Calculated properties

gallium nitride GaN, Fe-vacancy pair (Fe_{Ga}–V_{Ga}), q = -3, S = 5/2, approximately C1 symmetry / PBEsol on HSE06 geometries / net spin on all the Fe atoms: 3.76 electrons / net spin on all the Ga atoms: 0.18 electrons / net spin on all the N atoms: 1.05 electrons